We ran DFT-r2SCAN on rhombohedral Ca3Co2O6 (space group R-3c) and found that its volume is 11.1 A^3/atom.